{"formula": "AlN", "case": "complex of an yttrium atom occupying an aluminum lattice site and a calcium atom occupying an aluminum lattice site, charge +1, spin 1, about Cs symmetry, nucleus: Al with 4 N at 1.85 to 1.90 Å, 1.9 Å from the atom with the most spin, mean of 2 alike", "xc": "r²SCAN on HSE06 geometries", "remark": "the isotropic part lacks core polarization", "isotropic component of the aluminum-27 hyperfine interaction [MHz]": -13.1, "axial part b of the aluminum-27 hyperfine interaction (A∥ = A_iso + 2b) [MHz]": 0.25}